Simulation summary

Task: estimate the r2SCAN result for Nb$_{7}$Zn$_{6}$ [R$\bar{3}$m, No. 166].
Answer: average interband contribution to Im(ε) in the 800–2500 nm range 57

Q: What does r2SCAN+rVV10 give for Sr$_{3}$Rh [Cmcm, No. 63]?
A: The imaginary part of the interband dielectric function at 3 eV is 6.3 and the imaginary part of the interband dielectric function at 5 eV is 1.9.

Task: estimate the r2SCAN result for Pr4Si3S12 [R3c].
Answer: Si–S nearest-neighbor distance 2.11 Å and Pr–S nearest-neighbor distance 2.88 Å

Task: estimate the r2SCAN result for Ni$_{6}$CuZn [P$\bar{6}$m2, No. 187].
Answer: hyperbolic bandwidth 0.00 eV and average interband contribution to Im(ε) in the 800–2500 nm range 48

Q: What does r2SCAN+rVV10 shifted to the HSE06 gap give for germanium monosulfide (GeS) [I4/m, No. 87]?
A: The calculated absorption onset relative to the band gap is 0.39 eV, the lowest photon energy with direct absorption coefficient α$_{dir}$ ≥ 10 μm⁻¹ is 2.62 eV, the α at 589 nm (direct transitions only) is 0.00 per μm and the ideal solar cell efficiency for a 0.5 μm thick absorber with direct absorption only is 13.7 %.

Task: estimate the r2SCAN+rVV10 result for C$_{13}$H$_{21}$NO$_{4}$S [C2, No. 5].
Answer: effective hole mass 14° away from the [101] direction 20 m₀, m$_{h}$* along b 29 m₀ and effective hole mass 8° away from the [10$\bar{1}$] direction 32 m₀

Task: estimate the r2SCAN result for Mg2Ag2Ga3 [C2/m].
Answer: stiffness matrix element C$_{11}$ 104 GPa, stiffness matrix element C$_{12}$ 34.2 GPa, stiffness matrix element C$_{13}$ 61.6 GPa, stiffness matrix element C$_{22}$ 126 GPa, stiffness matrix element C$_{23}$ 62.7 GPa and stiffness matrix element C$_{33}$ 94.5 GPa

Q: What does r2SCAN give for Ti$_{5}$Ta$_{5}$Ge$_{6}$ [Amm2, No. 38]?
A: The average Bader volume per Ti atom is 10.5 Å³, the average Bader volume per Ta atom is 17.3 Å³ and the average Bader volume per Ge atom is 19.7 Å³.

Q: What does r2SCAN give for Li$_{2}$PbCeSe$_{4}$ [P2/m, No. 10]?
A: The 6s-projected electron count per Pb site in the occupied bands is 1.9, the centre of gravity of the occupied Pb 6s states with respect to the top of the valence band is -6.86 eV, the 6p-projected electron count per Pb site in the occupied bands is 1.6, the 5d-projected electron count per Ce site in the occupied bands is 2.1, the 4f-projected electron count per Ce site in the occupied bands is 1.0 and the centre of gravity of the occupied Ce 4f states with respect to the top of the valence band is -1.24 eV.

Task: estimate the r2SCAN+rVV10 result for CsLaCdSe$_{3}$ [Cmcm, No. 63].
Answer: effective electron mass in the a direction 0.25 m₀, electron effective mass along c 0.29 m₀ and effective mass of electrons along the crystallographic b axis 0.45 m₀

Task: estimate the r2SCAN+rVV10 result for Sr$_{2}$SnGeSe$_{5}$ [Cmc2$_{1}$, No. 36].
Answer: 4d-projected local density of states at the Fermi level per eV per strontium atom 0.035, 5s-projected local density of states at the Fermi level per eV per tin atom 0.30, 5p-projected local density of states at the Fermi level per eV per tin atom 0.073, 4s-projected local density of states at the Fermi level per eV per germanium atom 0.054, 4p-projected local density of states at the Fermi level per eV per germanium atom 0.078 and 4p-projected local density of states at the Fermi level per eV per selenium atom 0.17

Task: estimate the HSE06 result for Hg2MnF8 [C2/m].
Answer: max. abs. magnetic moment per Mn atom (within atomic spheres) 2.53 μ_B

Q: What does r2SCAN+rVV10 shifted to the HSE06 gap give for C9H9BrO3 [P21]?
A: The n$_{∞}$ is 1.72, the high-frequency relative permittivity is 2.97, the 589 nm refractive index is 1.76, the long-wavelength birefringence is 0.086, the birefringence (λ = 589 nm) is 0.096 and the Abbe number V$_{d}$ is 28.

Q: What does r2SCAN+U+rVV10 give for AgMoCl4 [C2/c]?
A: The hole density-of-states effective mass is 6.1 m₀, the valence band effective density of states N$_{v}$ at 300 K is 3.8e+20 per cm³ and the splitting between the top valence band and the next same-spin band is 0.04 eV.

Q: What does r2SCAN give for NaVOF$_{4}$·H$_{2}$O [Pna2$_{1}$, No. 33]?
A: The compression modulus is 21 GPa.

Task: estimate the r2SCAN result for FePtPaO6 [P-31c].
Answer: mean combined spin moment of each Fe atom and the polarization it induces 4.93 μ_B